| compound | symmetry | system | functional | remark | energy of formation [eV] |
|---|---|---|---|---|---|
| Al2 Ga1 N3 | P3m1 | neutral V_N (next to 4 Al), vs. pure elements, 24 atoms/cell | GGA-PBE | doubtful: it includes the strain energy of another functional's geometry | 5.35 |
| K2NaNb3O9 | P3m1 | neutral O vacancy (site 3 of 3), 30-atom cell, from the pure elements | MACE-MPA-0+D3(BJ) (machine-learned potential) | - | 4.62 |
| Sn3GeO8 | Cmmm | neutral H interstitial, 24-atom cell, from the pure elements | GGA-PBEsol | - | 0.53 |
| Li3AlGa2S3Se3 | Cm | neutral Li vacancy (site 2 of 2), 36-atom cell, from the pure elements | rev-vdW-DF2 | doubtful: it includes the strain energy of another functional's geometry | 2.58 |
| ordered AgGa₀.₅Al₀.₅Se₂ | I4̄ | neutral V_Al, vs. pure elements, 32 atoms/cell | GGA-PBE | doubtful: it includes the strain energy of another functional's geometry | 3.62 |
| ordered In₀.₇₅Ga₀.₂₅N | P3m1 | neutral V_N (site 3 of 4), vs. pure elements, 32 atoms/cell | LAK | doubtful: it includes the strain energy of another functional's geometry | 2.67 |
| C1 Hf1 N2 Ti2 | P3m1 | neutral V_Ti (next to 6 N), 24-atom supercell at +2.4% equibiaxial strain parallel to (0001), pure elements as reservoirs | PET-MAD-S 1.6 (machine-learned potential) | - | 4.24 |
| As1 In3 P2 | Imm2 | neutral V_As, vs. pure elements, 30 atoms/cell | r2SCAN meta-GGA | doubtful: it includes the strain energy of another functional's geometry | 2.95 |
| Bi1 S3 Sb3 Te3 | Cm | neutral Sᵢ, vs. pure elements, 30 atoms/cell | SevenNet-l3i5+D3(BJ) (machine-learned potential) | - | 0.55 |
| Bi4Te2Se | R-3m | neutral Se vacancy, 28-atom cell, from the pure elements | PBE+D3(BJ) | - | 2.17 |
| Mo1 Re1 S8 Sn2 | P3m1 | neutral V_S (site 1 of 8), vs. pure elements, 36 atoms/cell | PBE+D3(BJ) | - | 1.21 |
| Hf1 N6 Zr5 | P6̄m2 | neutral V_N (site 2 of 3), vs. pure elements, 36 atoms/cell | optB88-vdW | doubtful: it includes the strain energy of another functional's geometry | 3.80 |